Calculated properties

hafnon (HfO4Si), vanadium-for-Hf substitution, charge -2, spin 3/2, about C2v symmetry by HSE06 -> total spin-up minus spin-down population of the Hf atoms 0.02 electrons, total spin-up minus spin-down population of the O atoms 0.23 electrons, total spin-up minus spin-down population of the Si atoms 0.02 electrons, total spin-up minus spin-down population of the V atoms 2.73 electrons
luzonite Ga0.75Al0.25As (P-43m, #215), Ta_Ga center, an ordered alloy by r²SCAN with HSE06 band edges (remark: such peaks were too low in GaN) -> peak photon energy emitted if electron capture by the +1 charge state is radiative 0.86 eV
amorphous Al2O3 on amorphous In3GaZn2O8, Al atom (bonded to 4 O at 1.74 to 1.80 Å; 4.0 Å from the defect's centre; 4.9 Å into the amorphous Al2O3 from the interface) at an O vacancy with added H (charge +3; 4.7 Å into the amorphous Al2O3 from the interface) in a stack by HSE06 (remark: one small model of the interface; includes a wider rearrangement of the stack; atoms move off their sites; the passivant doesn't stay bonded at the defect) -> q_Al (IAO, ground state) 1.41 e
C interstitial near the nitrided SiO2/4H-SiC interface on the polar faces, 0.6 Å into the amorphous SiO2 from interface 2, the C face, (000-1), of 4H-SiC against nitrided SiO2, bonded to 1 N + 1 O + 1 Si at charge +2, bonded to 1 N + 1 O + 2 Si at charge -2 by TASK (remark: one site in one model; shallow levels aren't counted; includes a wider rearrangement of the stack) -> lowest-formation-energy charge state with the Fermi level at the valence band edge of 4H-SiC 0.00 e, stable charge state at the CBM of 4H-SiC -1 e
wurtzite ZnO (P63mc), vanadium (V, which isn't a vacancy) on Zn's site, net spin 0 μB at charge +3 and 1 μB at charge +2 by HISS -> ΔQ (+3/+2) 2.38 amu^½ Å, maximum atomic displacement between charge states +3 and +2 0.10 Å
bare C54-phase TiSi2(001), surface Ti atom (bonded to 8 Si, and to Cl of the adsorbate; level with the adsorbate-free surface's top heavy atom; one of 3 alike) beside reacted SiMeCl3 (split into CH3Cl2Si (on Si and Ti) and Cl (on Ti)), coverage 0.64 per nm² by r²SCAN on r²SCAN+rVV10 geometries (remark: the thin slab distorts; the surface is metastable, as it has a lower form; other products may be lower) -> ground-state partial charge on Ti from Bader analysis 1.28 e, q_Bader(Ti) with the core hole (hole charge included) 0.89 e, spread of initial-state Ti 2p3/2 binding-energy shifts over like sites (maximum minus minimum) 0.21 eV
film of SiO2 on (110) Si0.75Ge0.25 fully strained to Si, Si dangling bond (backed by three O) with P in place of the Si (charge 0; 4.3 Å into the amorphous SiO2 from the interface; nearest its centre are P at 0.0 Å, O at 1.6 Å and O at 1.6 Å) in a stack by PBEsol on HSE06 geometries (remark: atoms' shifts narrowly missed their lab check; one small model of the interface) -> defect-induced O 1s BE shift without final-state effects (one atom 3.8 Å from the defect center, lower signed value of the 2 site types there) 0.02 eV, initial-state O 1s core-electron binding energy shift (ΔCEBE) induced by the defect on one atom lying 3.8 Å from its centre, the higher in value of 2 classes at that radius 0.14 eV, initial-state O 1s binding energy shift due to the defect, for a single atom 4.0 Å from the defect centre 0.00 eV, initial-state contribution to the defect-induced O 1s binding-energy shift ΔEB, averaged over 3 atoms at a distance of 4.1 Å from the defect center -0.02 eV
α-Al2O3, Ni_Al center, charge 0, spin 1/2, about C1 symmetry, nucleus: O with 3 Al at 1.84 to 1.96 Å and 1 Ni at 2.01 Å, 2.01 Å from the atom with the most spin by HSE06 -> p-orbital spin population in the atom's PAW sphere 0.056 electrons
pristine molybdenum (110) substrate, surface Mo atom (bonded to 10 Mo, and to Hf of the adsorbate; 0.1 Å below the adsorbate-free surface's top heavy atom) beside intact adsorbed Hf(OiPr)4, coverage 0.65 per nm² by PBEsol ΔSCF on r²SCAN+rVV10 geometries (remark: its lab check passed, but had no case like this) -> BE(Mo 3d5/2) relative to the Fermi edge with single-line experimental calibration 227.43 eV, EB(Mo 3d5/2) − EB(substrate Mo 3d5/2) -0.47 eV
H interstitial in an amorphous In-Zn mixed oxide (In:Zn = 2:1 by moles of metal), 168-atom sample no. 7 by HSE06 + transition-state theory with r²SCAN prefactors (remark: a learned potential made the glass; the activation energy is too high, to judge by measurements) -> log10 of the diffusion prefactor in cm²/s (charge +1, 100 to 400 °C) -1.6
Zr-doped GaAs (F-43m, 6.9×10²⁰ cm⁻³, 3.12% of Ga sites substituted), periodic array of neutral dopants, at the undoped r2SCAN lattice, no spin-orbit coupling by TASK on r²SCAN geometries (remark: not checked against measurements) -> energy of the L valley above the CBM (undoped) 0.337 eV, dopant-induced change in the L-valley offset from the conduction band edge -0.003 eV
diamond cubic Si (Fd-3m, #227), Zn_Si-Pt_Si complex, in its lowest form at each charge by HSE06 -> Fermi level above EV at which the stable charge state changes between 0 and -1, for a hydrostatic volume change of -1.5% 0.973 eV, Fermi level above EV at which the stable charge state changes between 0 and -1, for a hydrostatic volume change of +1.5% 0.924 eV, charge transition level ε(0/-1) relative to the VBM at -2% biaxial strain in the (001) plane, most favorable defect orientation 0.824 eV, charge transition level ε(0/-1) relative to the VBM at +2% biaxial strain in the (001) plane, most favorable defect orientation 0.679 eV, Fermi level above EV at which the stable charge state changes between 0 and -1, for the lowest-energy defect orientation at -1% strain under uniaxial stress along [110] 0.861 eV, Fermi level above EV at which the stable charge state changes between 0 and -1, for the lowest-energy defect orientation at +1% strain under uniaxial stress along [110] 0.844 eV
clean Si(001)-2×1 with +1.5% in-plane biaxial strain, reaction P (second layer) + Si (top layer) → P (top layer) + Si (second layer) (direct exchange between the top two layers; the two bonded atoms swap places directly, with no adatom or vacancy to help), 2.44 nm² cell by HSE06-D3(BJ)//r²SCAN+rVV10 (remark: not checked against measurements; a bare dimer is flat rather than buckled in some state; a higher saddle may lie on the way; its electronic state is in doubt; on this stretched face a flat dimer may be lower) -> activation barrier, largest rise from a minimum to a saddle 1.63 eV, E_rev‡, largest minimum-to-saddle rise 2.33 eV
Rh(CH2CHCH2)* + O* -> Rh(CH2CHCH)* + OH* on Rh (100) by harmonic transition-state theory on optB88-vdW//rev-vdW-DF2 (remark: the same calculation in rev-vdW-DF2 missed its lab check on barriers) -> log10 of the site-normalized forward rate constant in s⁻¹ at unit coverages, 200 °C 2.9, log10 of the site-normalized forward rate constant in s⁻¹ at unit coverages, 300 °C 4.6, log10 of the site-normalized forward rate constant in s⁻¹ at unit coverages, 400 °C 5.7, base-10 logarithm of the per-site reverse rate constant in s⁻¹ at 300 °C and unit coverages 4.2
2H-AlN, Sc_Al-S_N complex, charge 0, spin 1/2, about Cs symmetry, nucleus: Al with 4 N at 1.84 to 1.91 Å, 3.1 Å from the atom with the most spin, mean of 2 alike by HSE06 (remark: the isotropic part lacks core polarization) -> a_iso(²⁷Al) -0.16 MHz, b(²⁷Al) = (A∥ − A_iso)/2 2.09 MHz
Ni(Me-amd)2 adsorbed on Al-terminated Ni2Al3(10-11), Me-amd: N,N'-dimethylacetamidinate by rev-vdW-DF2 (remark: some starts fell apart, so it may be short-lived) -> ΔE_ZPE upon adsorption 0.05 eV, Bader charge on the adsorbate (net) -3.00 e, Δφ on adsorption at 1.93 nm² per adsorbate -1.07 eV, highest-frequency harmonic mode of the adsorbate 3056 cm⁻¹